Simulation summary

When the reaction O-H* + AlMe2(OiPr) → O-AlMe(OiPr)* + CH4 (AlMe2(OiPr) = isopropoxodimethylaluminium) at a full inhibitor layer of acetic acid (bound by AcOH + OH* → C2H3O2* + H2O; 3.4 per nm²), less one molecule per cell, on amorphous SiO2 film surface with an areal OH density of 4.1/nm² (A = 1.45 nm², P = 10 Pa) is calculated with transition-state theory on rev-vdW-DF2//r2SCAN+rVV10 (remark: not checked against measurements; one patch of a glass that a learned potential made; the slab has a lower form; with estimated vibrations), the common logarithm of the forward reaction rate coefficient (per second, from the adsorbed state) at 250 °C is 5.2. We ran HSE06 on r2SCAN geometries on an ordered alloy with Ge on 1 of 32 Si sites in Si (space group Fd-3m) (neutral Si31Ge cell of symmetry I-43m, in tension along [111], other stresses relaxed) (remark: not checked against measurements; a rough estimate, from a coarse k-mesh; earlier instabilities weren't tested) and found that its estimated ideal tensile strength σ_ideal at the r2SCAN peak-stress strain is 22.0 GPa. When the reaction O-H* + Ru(EtCp)2 → O-Ru(EtCp)* + EtCpH (Ru(EtCp)2 = bis(ethylcyclopentadienyl)ruthenium) at a full inhibitor layer of trimethoxy(propyl)silane (bound by Si(nPr)(OMe)3 + H* → SiC5H13O2* + CH4O; 1.8 per nm²) on TiN(111) with a full monolayer of O at the next-layer N lattice sites and 1/3 ML H bonded to O (supercell area of 1.62 nm²) is calculated with r2SCAN+rVV10 (remark: an unconfirmed saddle), the Bader net atomic charge of the reacting O at the saddle point is -1.23 e, the Bader net atomic charge of the reacting H at the saddle point is 0.06 e, the Bader net atomic charge of the reacting Ru at the saddle point is 0.70 e and the Bader net atomic charge of the reacting C at the saddle point is -0.07 e. We ran hybrid DFT (HSE06) on La3Al (space group Pm-3m) (r2SCAN structure) (remark: the lattice has imaginary phonons at 295 K in one or more functionals) and found that its Sharvin conductance per unit area through the (001) plane is 0.610 ×10¹⁵ S/m², its Sharvin conductance per unit area through the (110) plane is 0.638 ×10¹⁵ S/m² and its Sharvin conductance per unit area through the (111) plane is 0.650 ×10¹⁵ S/m². When Al(CH3)3Cl* + MoO2Cl* → Al(CH3)2Cl* + MoO2(CH3)Cl* on Mo(111) is calculated with harmonic transition-state theory on rev-vdW-DF2 (remark: this method missed its lab check on barriers; close to its periodic image, so may depend on the cell's size; the barrier may be far too high, as the path may not begin at the reactant's lowest pose; only an estimate, as no saddle converged; further bonds break past the saddle), the log10 of the forward rate constant in s⁻¹ at 200 °C, per site at unit coverages is 3.4, the log10 of the forward rate constant in s⁻¹ at 300 °C, per site at unit coverages is 5.1, the log10 of the forward rate constant in s⁻¹ at 400 °C, per site at unit coverages is 6.3 and the 300 °C reverse rate constant per site at unit coverages, log10(k/s⁻¹) is -4.7. When Lu-doped wurtzite GaN with Lu on 16.7% of cation sites ((0001) film, biaxial strain ε = +3%, one quasi-random cation arrangement in a Ga40Lu8N48 cell) is calculated with DFT-LDA (remark: the same calculation in r2SCAN+rVV10 missed its lab check), the ε_∞ perpendicular to c is 6.21 and the optical dielectric constant along the c-axis is 6.26. We ran scalar-relativistic r2SCAN on an isolated system of one neutral lanthanum atom and one neutral gold atom (lowest-energy state found, ratio of the interatomic potential to the unscreened nuclear repulsion) (remark: not checked against measurements) and found that its ratio of the interatomic potential to the unscreened nuclear Coulomb repulsion at 0.4 Å is 0.0572, its ratio of the interatomic potential to the unscreened nuclear Coulomb repulsion at 0.45 Å is 0.0450, its ratio of the interatomic potential to the unscreened nuclear Coulomb repulsion at 0.5 Å is 0.0362, its ratio of the interatomic potential to the unscreened nuclear Coulomb repulsion at 0.6 Å is 0.0240, its ratio of the interatomic potential to the unscreened nuclear Coulomb repulsion at 0.7 Å is 0.0161 and its ratio of the interatomic potential to the unscreened nuclear Coulomb repulsion at 0.8 Å is 0.0111. We ran HSE06 on r2SCAN geometries on silicon-doped InP (F-43m) with a dopant concentration of 6.1×10²⁰ atoms/cm³ (3.12% of the indium replaced) (neutral dopants in a periodic supercell, lattice constants fixed at the undoped r2SCAN+rVV10 values, without SOC) (remark: not checked against measurements; the sampled k-points may miss some valleys) and found that its Fermi energy above the conduction band edge for jellium doping of the pure host to the same electron density is 0.990 eV.